DFT results

r²SCAN+U predicts that Cu2O [C2/m] has a shear modulus of 10 GPa and a Young's modulus of 29 GPa. In experiments on Cu2O (Cu2O type, Pn-3m), the shear modulus is 10.35 GPa (Hill average from single-crystal elastic constants, ultrasonic pulse). In experiments on Cu2O (cuprite, Pn-3m), the Young's modulus is 30.12 GPa (293 K).